Calculated properties

YAlN2 [R-3m] / DFT (PBEsol) / E_form -1.38 eV per atom
NiPd3Ge2Si2 [Pm] / r2SCAN meta-GGA (remark: doubtful: it includes the strain energy of another functional's geometry) / E_form -0.41 eV per atom
Sn3Ge2Pb [Imm2] / PET-OMAD-S (machine-learned potential) / E_form 0.10 eV per atom
SnSiGe2 [R3m] / WC (remark: doubtful: it includes the strain energy of another functional's geometry) / E_form 0.08 eV per atom
Sb2Se2Te [R3m], sheet, 1 layer / DFT-LDA (remark: doubtful: it includes the strain energy of another functional's geometry) / E_form -0.15 eV per atom
ZrTiNbN3 [Imm2] / MACE-MPA-0 (machine-learned potential) / E_form -1.47 eV per atom
VSnS4 [P2/m], 2D sheet, 1 layer / MACE-MPA-0 (machine-learned potential) (remark: doubtful: it includes the strain energy of another functional's geometry) / E_form -0.51 eV per atom
Zn2AsBr [R3m] / DFT (PBEsol) (remark: doubtful: it includes the strain energy of another functional's geometry) / E_form -0.34 eV per atom
HfSnS4 [P21] / DFT (PBE) (remark: doubtful: it includes the strain energy of another functional's geometry) / E_form -0.81 eV per atom
V2TaAsS6 [Cm] / rev-vdW-DF2 (remark: doubtful: it includes the strain energy of another functional's geometry) / E_form -0.85 eV per atom
RbNaS3 [Cmc21] / WC (remark: doubtful: it includes the strain energy of another functional's geometry) / E_form -0.76 eV per atom
MgCd2Hg3Te6 [P3m1] / PET-MAD-S 1.6 (machine-learned potential) / E_form -0.48 eV per atom